Formula  Case  Method  Remark  Mean initial-state O 1s binding-energy shift (relative to the same atoms without the defect) [eV]
amorphous InGaZnO4 of low density (4.75 g/cm³)  16 O atoms (those within 4 Å of the defect) at an O vacancy holding two H (charge 0; as two H on metals; the missing O was bonded to 2 In, 1 Ga and 1 Zn; nearest metals In at 2.0 Å, Ga at 2.3 Å, In at 2.5 Å, Zn at 2.5 Å and Zn at 3.4 Å)  r2SCAN  not checked against measurements; a learned potential made the glass  0.00